Computed values

free-standing (100) slab of tetragonal (P42/nmc) ZrO2 with 8 cation layers, indexed on a 3.6 × 3.6 × 5.2 Å cell, with 3 HF taken up on each face per 37 Å² cell / one-shot HSE06 on r2SCAN+rVV10 orbitals and geometries (remark: not checked against measurements; it may have no barrier to the lower form; only metastable) / surface energy (mean of both faces, relative to the crystal and free HF at 0 K): -0.80 J/m2 / energy relative to the bulk monoclinic (P21/c) phase and free HF at 0 K: -136.9 meV per cation
free-standing HfO2 slab (parent phase: non-polar orthorhombic Pbcn, orientation: (101), cation layers: 5), indexed on a 4.9 × 5.7 × 5.2 Å cell, bare / PBEsol on r2SCAN+rVV10 geometries (remark: not checked against measurements) / surface energy (mean of both faces): 1.65 J/m2 / energy relative to the bulk monoclinic (P21/c) phase: 973.0 meV per cation / energy of the crystal that it was cut from relative to the bulk monoclinic (P21/c) phase: 133.1 meV per cation / magnitude of the difference between its faces' vacuum levels: 0.00 eV
free-standing (110) slab of tetragonal (P42/nmc) Hf0.5Zr0.5O2 with 6 cation layers, indexed on a 3.6 × 3.6 × 5.2 Å cell, Hf and Zr in alternate planes, at +3% biaxial strain, bare, held to its symmetry / r2SCAN+rVV10 (remark: not checked against measurements; keeps its phase only while its symmetry is held) / surface energy (mean of both faces, relative to the equally strained crystal): 2.36 J/m2 / energy relative to the bulk monoclinic (P21/c) phase without strain: 852.1 meV per cation / energy above the lowest structure found for this film: 260 meV per cation / magnitude of the difference between its faces' vacuum levels: 0.00 eV